compound & symmetry & case & theory & remark & result \\
\hline
otherwise H-covered Si0.25Ge0.75(001)-2×1 & - & reaction Cl* + H* → HCl(g) (recombinative desorption) at neighbouring atoms of two dimers in one row (Si-Cl and Si-H), 2.51 nm² cell & rev-vdW-DF2//r2SCAN+rVV10 & r2SCAN+rVV10 missed its lab check on barriers; a lower path may exist; one random arrangement of the alloy & activation barrier 2.75 eV; reverse barrier (from the adsorbed products) -0.10 eV; overall barrier (largest rise from any state to a later one, desorption included) 3.09 eV \\
non-crystalline GeSe$_2$ & - & reaction Ge-Se + HF → Ge-F + H-Se of one molecule with one Ge-Se bond, scission of one 2.4 Å bond chosen for its low-energy product, with 4 Se around the attacked germanium and 2 Ge subtending 79° at the leaving selenium & PBE0-D3(BJ) on r2SCAN+rVV10 geometries & not checked against measurements; a learned potential made the glass & energy of the molecule beside the bond before it reacts (relative to the free gas and the empty glass) -0.30 eV \\
4H-carborundum & P6$_3$mc & Mg incorporated on the Si sublattice next to Ti incorporated on the Si sublattice, kk configuration on Si sites, total magnetic moment 2 μ_B for q = 0 and 1 μ_B for q = -1 & HSE06 & the spin is unsure; such barriers missed their lab check, and real ones can be far lower & Marcus capture barrier (hole capture at charge -1) 0.09 eV \\
amorphous Ta$_2$O$_5$ with an areal OH density of 4.7 groups/nm² & - & reaction O-H* + AlMe2(OiPr) → O-AlMe(OiPr)* + CH4 (first ligand exchange), A = 1.27 nm² per surface cell & transition-state theory on HSE06-D3(BJ)//r2SCAN+rVV10 & r2SCAN+rVV10 missed its lab check on barriers; one patch of a glass that a learned potential made & log10 of the rate constant of crossing the barrier in s⁻¹ (from the adsorbed state, 100 °C) 3.7; log10 of the rate constant of crossing the barrier in s⁻¹ (from the adsorbed state, 200 °C) 5.4; log10 of the rate constant of crossing the barrier in s⁻¹ (from the adsorbed state, 300 °C) 6.5; log10 of the rate constant of crossing the barrier in s⁻¹ (from the adsorbed state, 400 °C) 7.2 \\
Ge substituting for Ni in amorphous Ni$_{50}$Zr$_{50}$ & - & mean across local environments, one per site & r2SCAN & a learned potential made the glass & Bader charge of Ge -1.65 e; Bader volume of Ge 22.8 Å³; magnetic moment of Ge 0 μB; distance from Ge to its nearest atom 2.55 Å \\
zinc-blende Ge$_{0.5}$Si$_{0.5}$ & - & Er incorporated on the Si sublattice, off-center erbium in the +1 charge state, ordered host model & HSE06 (partly with r2SCAN force constants) + T-matrix & not checked against measurements; rough, as its electronic state depends on the k-points; the real, disordered material conducts heat much less well & lowest resonant phonon-scattering frequency (sharp or broad, from the scattering phase shifts) 1.2 THz \\
CH$_3$C(C)CH$_2$* → CH$_2$C(C)CH$_2$* + H* over the clean Al-terminated D023-ZrAl$_3$(110) surface & - & - & harmonic transition-state theory on r2SCAN+rVV10//rev-vdW-DF2 & the same calculation in rev-vdW-DF2 missed its lab check on barriers & log10 of the forward rate constant in s⁻¹ (200 °C) 2.3; log10 of the forward rate constant in s⁻¹ (300 °C) 4.1; log10 of the forward rate constant in s⁻¹ (400 °C) 5.4; log10 of the backward rate constant in s⁻¹ (300 °C, per site at unit coverages) 3.2 \\
outward migration of atomic oxygen at the silicon-terminated (011) surface of PtSi & - & b < a < c, 1.3×10¹⁴ O atoms/cm², outward from the best site 2.37 to 4.73 Å down to the best site in the top 2.37 Å & rev-vdW-DF2 & not checked against measurements & overall barrier (without zero-point energy) 0.66 eV; zero-point correction to the barrier -0.03 eV; rate prefactor (300 °C) 6.7e+12 s⁻¹ \\
hydroxylated m-HfO$_2$($\bar{1}$11) with 2.3 terminal and 2.3 bridging OH per nm² & - & reaction O-H* + SiMeCl3 → O-SiMeCl2* + HCl (first ligand exchange), in-plane supercell area of 1.31 nm² & RPBE//r2SCAN+rVV10 & not checked against measurements; that state lies past the path's highest saddle & adsorption energy before reaction (negative if bound) 0.26 eV \\
Si–O bond cleavage in Si(OH)$_3$-OSi(OSiH$_3$)$_3$ (a cluster model of SiO$_2$) by H$_3$PO$_4$ in aqueous solution & - & microsolvated by 3 extra waters, 1 mol/L etchant, associative route & ωB97M-V/SMD//B3LYP-D4 & this method missed its lab check & electronic energy of the product complex relative to the separated reactants -42.4 kJ/mol \\
carbon & Fd$\bar{3}$m & substitutional Al, spin state with total moment 1 μB for defect charge 0 and 0 μB for defect charge -1 & r2SCAN & from an extrapolated curve; such values missed their lab check & relaxation energy (charge 0, from the geometry of charge -1) 0.07 eV; Huang Rhys factor (charge 0, from the geometry of charge -1) 0.67 \\
one Nb atom on a perfect, vacancy-free 1T-SnS$_2$ ML sheet (freestanding) & - & - & rev-vdW-DF2 on r2SCAN+rVV10 geometries & not checked against measurements; may not be converged; assumes that the spin changes freely; a lower state that displaces an atom of the sheet isn't counted & barrier to pass through the sheet from its deepest site 1.33 eV \\
Pb2ZrTiO6 & R3m & Nb on Pb's site, on the 3a site with 9 O neighbours at a mean 2.77 Å & DD-RSH-CAM & a lower state may be missing; less sure for a partly filled d or f shell; a charge may not be stable & transition level above valence band (+2/+1) 3.26 eV; transition level below conduction band (+2/+1) 1.16 eV; transition level above valence band (+1/0) 3.29 eV; transition level below conduction band (+1/0) 1.12 eV \\
amorphous indium gallium zinc oxide with an atomic ratio of In:Ga:Zn = 10:1:1 & - & O atom (bonded to 2 In and 1 Ga; 2.99 Å from the defect) at an O vacancy holding one H (charge +1; as H on metal; the missing O was bonded to 2 Ga and 1 Zn; nearest metals Ga at 1.8 Å, Zn at 1.9 Å, Ga at 2.8 Å, Ga at 3.2 Å and In at 3.5 Å) & r2SCAN & not checked against measurements; a learned potential made the glass; without the cell's charged background, about 0.2 eV higher per unit of positive charge; with the core hole its sign may differ & initial-state O 1s binding-energy shift (relative to its element's mean in the defect-free film) 0.06 eV; initial-state O 1s binding-energy shift (relative to the same atom without the defect) 0.08 eV \\
wurtzite gallium(III) nitride & P6$_3$mc & P incorporated on the N sublattice next to the N vacancy, charge +3, Cs symmetry, atom: the defect's P, with 4 Ga as neighbours & r2SCAN & - & on-site force constant (stiffest axis, with all other atoms held) 25.8 eV/Å²; on-site force constant (middle axis, with all other atoms held) 17.5 eV/Å²; on-site force constant (softest axis, with all other atoms held) 16.1 eV/Å² \\
lone F ad-atom on Ir(100) & - & - & PBEsol & the same calculation in r2SCAN+rVV10 missed its lab check on barriers & hopping diffusion barrier in the easiest direction 0.223 eV \\
amorphous In-Ga-Zn oxide (In:Ga:Zn = 3:2:1) & - & Zn atom (bonded to 4 O; 2.51 Å from the defect) at an O vacancy with one H 2.8 Å away (charge -1; as H on metal; the missing O was bonded to 4 In; the metals nearest to the vacant site are In at 1.7 Å, In at 2.0 Å, In at 2.2 Å, In at 2.4 Å and Ga at 3.4 Å) & r2SCAN & not checked against measurements; a learned potential made the glass; it may ionize in a larger cell; metals trap two of the electrons, and in HSE06 such forms are almost never as stable as charge +1; without the cell's charged background, about 0.2 eV higher per unit of positive charge; with the core hole its sign may differ & initial-state Zn 1s binding-energy shift (relative to its element's mean in the defect-free film) 0.15 eV; initial-state Zn 1s binding-energy shift (relative to the same atom without the defect) -0.20 eV \\
aqueous cleavage of the Sn-O bond of Sn(CH3)2(OH)-OSn(OH)2CH3 (a cluster model of a tin-oxo resist) by water & - & hydrolysis in pure water, 3 additional explicit water molecules & r2SCAN-D4/SMD//B3LYP-D4 & this method missed its lab check; includes the metal's uptake of water; the metal may hold too few waters; forms with a further bridge, which can be much lower, were left out & Gibbs energy of the reactant complex relative to the separated reactants (25 °C) -11.2 kJ/mol; Gibbs energy of the product complex relative to the separated reactants (25 °C) -3.7 kJ/mol \\
cobalt disilicide & Fm$\bar{3}$m & Ti in an interstitial position next to the Co vacancy, in a hole beside the vacant site & r2SCAN & not checked against measurements; probably only metastable against splitting into two defects & formation energy relative to that of off-center Ti on Co's site -1.06 eV; formation energy relative to that of Ti's most stable site (extreme Co-rich limit, where a native defect costs no energy) 1.64 eV; formation energy relative to that of Ti's most stable site (extreme Si-rich limit, where a native defect costs no energy) 0.70 eV; formation energy relative to that of Ti's most stable site (chemical potentials midway between their two extremes) 1.17 eV \\
N dangling bond bonded to three Ga in the Al$_2$SiO$_5$/GaN(0001) interfacial region & - & 1.0 Å into the GaN from interface 2, the N face, (000-1), of GaN against Al2SiO5, total charge 0, reaction: N-H + H′2 → N-H′ + HH′ & RPBE & one path at one site in one model; not checked against measurements & forward barrier 2.09 eV; reverse barrier 2.09 eV; reaction energy (final less initial state) 0.00 eV \\
diamond cubic elemental silicon & - & substitutional Se next to Ni in an interstitial position, charge +1, spin 1/2, about Cs symmetry, nucleus: Si with 1 Ni at 2.31 Å, 3 Si at 2.34 to 2.36 Å and 1 Se at 2.68 Å, 4.21 Å from the atom with the most spin, mean of 2 alike & DD-PBE0 on HSE06 geometries & probably depends on the cell's size; the isotropic part lacks core polarization & isotropic ²⁹Si hyperfine coupling a -10.9 MHz; axial ²⁹Si hyperfine coupling b (A∥ = a + 2b) -9.56 MHz \\
CrO$_2$Cl + CH$_3$Cl abstraction channel of the gas-phase CrO$_2$Cl$_2$ + CH$_3$ reaction & - & - & transition-state theory with Eckart tunneling on PW6B95-D3(BJ)//ωB97X-D3(BJ) & not checked against measurements & log10 of the rate constant in cm³ molecule⁻¹ s⁻¹ (100 °C, high-pressure limit) -10.8; log10 of the rate constant in cm³ molecule⁻¹ s⁻¹ (200 °C, high-pressure limit) -11.1; log10 of the rate constant in cm³ molecule⁻¹ s⁻¹ (300 °C, high-pressure limit) -11.2; log10 of the rate constant in cm³ molecule⁻¹ s⁻¹ (400 °C, high-pressure limit) -11.3 \\
bare C54-TiSi2(001) & - & intact adsorbed SiH2, coverage 0.64 per nm² & r2SCAN on r2SCAN+rVV10 geometries & the thin slab distorts; the surface is metastable, as it has a lower form & work function with the adsorbate 3.82 eV \\
amorphous gallium zinc oxide with an atomic Ga:Zn ratio of 2:1 & - & Ga atom (bonded to 5 O at 1.90 to 2.10 Å), defect-free, melt-quenched sample 6 & r2SCAN & such values missed their lab check; a learned potential made the glass & quadrupole coupling C_Q of ⁷¹Ga -6.6 MHz; field-gradient asymmetry η 0.59 \\
amorphous indium gallium zinc oxide with an atomic ratio of In:Ga:Zn = 2:1:2 & - & In atom (bonded to 5 O; 2.72 Å from the defect) at interstitial H (charge -1; as a hydroxyl; nearest metals In at 2.6 Å, In at 2.7 Å, Ga at 2.7 Å, In at 2.8 Å and In at 3.0 Å) & r2SCAN & such values missed their lab check, which had only other elements; a learned potential made the glass; it may ionize in a larger cell; metals trap two of the electrons, and in HSE06 such forms are almost never as stable as charge +1; includes a lasting rearrangement of the glass & quadrupole coupling C_Q of ¹¹⁵In 270 MHz; field-gradient asymmetry η 0.68 \\
Si dangling bond (backed by three O) with Al in place of the Si near the interface of SiO2 on Si0.5Ge0.5(001) strained to Si & - & 3.2 angstroms inside the SiO$_2$ (amorphous) from interface 2 & HSE06 & one site in one model & net spin moment (charge state 0) 0.00 μB; length of the Al atom's shortest bond, to O (charge state 0) 1.666 Å; intrinsic atomic orbital (IAO) charge of the Al atom (charge state 0) 1.52 e \\
the Σ5 (310)[001] symmetric tilt grain boundary in bcc Mo & - & pulled along its normal at 0 K with the lateral lattice held, 52-site bicrystal 5.2 Å across at its narrowest with boundaries 13 Å apart, 520 eV cutoff, strain counted from the clean bicrystal's length, tension positive & r2SCAN & not fully relaxed & normal stress (at 12% strain) 18.5 GPa \\
decomposition of surface-bound Si$_2$H$_6$ to surface-bound SiH$_3$SiH$_2$ and H on Si-terminated IrSi(011) (b < a < c) bearing an Si precoverage of 7.6 per nm² & - & in-plane cell area 1.57 nm² & r2SCAN+rVV10//rev-vdW-DF2 & the same calculation in rev-vdW-DF2 missed its lab check on clean surfaces' barriers; it binds differently on the clean surface & energy of the transition state less that on the clean surface, both relative to the gas 0.06 eV \\
Ca at the coincidence interface of Cu(111) with Ru(0001) & - & one solute atom per 0.72 nm², matched at 13:12 surface cells, rotated by 16.1°, Ru strained by -2.7% and -2.7% & RPBE & the same calculation in r2SCAN missed its lab check; an idealized interface, with no sites tried inside the Ru; the conductor would break within itself first & Rice-Wang change in the work of separation per solute atom (negative if embrittling) (solute on the Ru fracture surface) -1.90 eV \\
amorphous InGaZnO4 of low density (4.75 g/cm³) & - & In atom (neighbours O at 2.06, 2.16 and 2.18 Å; H at 1.97 Å; nearest metal Zn at 2.80 Å; 1.59 Å from the defect) with the most spin in its sphere at an O vacancy holding one H (charge 0; as H on metal; the missing O was bonded to 2 In and 1 Zn; nearest metals In at 1.6 Å, Zn at 2.4 Å, In at 2.4 Å, Ga at 3.0 Å and In at 3.7 Å) & LAK on r2SCAN geometries & not checked against measurements; a learned potential made the glass; it may ionize in a larger cell; the isotropic part lacks core polarization; this form is never the stable one in HSE06 & isotropic ¹¹⁵In hyperfine coupling 2794 MHz; principal ¹¹⁵In hyperfine value (smallest in size) 2707 MHz; principal ¹¹⁵In hyperfine value (middle in size) 2717 MHz; principal ¹¹⁵In hyperfine value (largest in size) 2959 MHz \\
β-Si3N4(0001) with 6.0 NH2 and 6.0 NH per nm² & - & band of the N-H stretch of weakly hydrogen-bonded NH bonded to two Si (2 modes per cell) at the reacting site after the step N-H* + N-Hf(NH2)3* → (N)2Hf(NH2)2* + NH3 (earlier: HfCl4 binds at N-H and loses Cl as HCl, then NH3 replaces the grafted group's Cl with NH2, releasing HCl (three times)), 1.5 nm² cell & PBEsol & not checked against measurements; the product may have lower forms; rough, from few k-points & infrared intensity (per cell, summed over both in-plane directions) 760 km/mol \\
free-standing (001) slab of monoclinic (P21/c) Hf$_{0.5}$Zr$_{0.5}$O$_2$ with 6 cation layers & - & Hf and Zr in alternate planes, 2×1 cell, bare, doped with 1 Y for Hf and 1 interstitial H per 53 Å² cell, dopants in the outermost cation layer at the face with the lower vacuum level before doping & LDA on r2SCAN+rVV10 geometries & not checked against measurements & solution energy (taking up bixbyite Y2O3 and H2O and giving off monoclinic HfO2) -1.958 eV per Y; change on doping in the vacuum-level step (face with the higher vacuum level before doping minus face with the lower vacuum level before doping) 0.76 eV \\